DFT results

CuPd3O6 (R3) by r2SCAN meta-GGA => shortest Cu–O bond length 1.99 Å, shortest Pd–O bond length 2.03 Å
Y2Ni2Cu (C2/c) by r2SCAN meta-GGA => shortest Ni–Ni bond length 2.43 Å, shortest Ni–Cu bond length 2.50 Å, shortest Y–Ni bond length 2.82 Å
Y3Zn8In (R3m) by r2SCAN meta-GGA => shortest Zn–Zn bond length 2.65 Å, shortest Y–Zn bond length 3.08 Å, shortest Zn–In bond length 3.11 Å
TlCuCoCl5 (P1) by r2SCAN+U+rVV10 => shortest Co–Cl bond length 2.25 Å, shortest Cu–Cl bond length 2.27 Å, shortest Tl–Cl bond length 3.12 Å
Rb2PbMgCl6 (Fm-3m) by r2SCAN+rVV10 => shortest Mg–Cl bond length 2.47 Å, shortest Pb–Cl bond length 2.81 Å, shortest Rb–Cl bond length 3.74 Å
YV6Sn4 (R-3m) by r2SCAN meta-GGA => shortest V–V bond length 2.53 Å, shortest V–Sn bond length 2.75 Å, shortest Y–Sn bond length 2.91 Å
TiZn4 (Imma) by r2SCAN meta-GGA => shortest Zn–Zn bond length 2.44 Å, shortest Ti–Zn bond length 2.73 Å
NaIr3B2 (P6/mmm) by r2SCAN meta-GGA => shortest Ir–B bond length 2.16 Å, shortest Na–Na bond length 2.85 Å